Calculated properties

Q: What does PBEsol give for monoclinic ordered InP0.375As0.625 (Pm, #6) (ordered Pm structure with 46% unlike-atom pairs)?
A: The total energy minus that of the Amm2 configuration in which 42% of pairs are unlike is -0.513 meV atom⁻¹.